Simulation summary

Compound & Space group & Case & Theory & Remark & Result \\
\hline
m-hafnia & - & $\mathrm{W_{i}}$, charge -3, spin 1/2, about C1 symmetry, nucleus: O with 3 Hf at 2.05 to 2.09 Å, 3.0 Å from the atom with the most spin & r2SCAN on HSE06 geometries & this charge is never the stable one; in a test radical the isotropic part was over 25% off the all-electron value & ¹⁷O hyperfine coupling (A$_{xx}$ + A$_{yy}$ + A$_{zz}$)/3 -40.3 MHz; anisotropic part b of the ¹⁷O hyperfine interaction (A∥ = a$_{iso}$ + 2b) -8.10 MHz \\
α-quartz silica & - & $\mathrm{Ge_{Si}}$, charge -1, spin 1/2, about C1 symmetry, nucleus: O with 1 Si at 1.58 Å and 1 Ge at 1.81 Å, 1.81 Å from the atom with the most spin & DD-PBE0 on HSE06 geometries & a lower, rearranged state exists & ¹⁷O hyperfine coupling (A$_{xx}$ + A$_{yy}$ + A$_{zz}$)/3 -55.4 MHz; anisotropic part b of the ¹⁷O hyperfine interaction (A∥ = a$_{iso}$ + 2b) -3.20 MHz; ¹⁷O quadrupole coupling constant -6.17 MHz; net unpaired spin inside the atomic Voronoi polyhedron 0.023 electrons \\
alpha-Al2O3 & R-3c & vacancy of O, charge +1, spin 1/2, about C2 symmetry, nucleus: O with 4 Al at 1.86 to 2.00 Å, 1.93 Å from the atom with the most spin, mean of 2 alike & HSE06 & - & ¹⁷O hyperfine coupling (A$_{xx}$ + A$_{yy}$ + A$_{zz}$)/3 -15.1 MHz; anisotropic part b of the ¹⁷O hyperfine interaction (A∥ = a$_{iso}$ + 2b) -3.91 MHz; ¹⁷O quadrupole coupling constant 1.93 MHz; η 0.55; net unpaired spin inside the atomic Voronoi polyhedron 0.032 electrons; s-orbital spin population in the atom's PAW sphere 0.002 electrons \\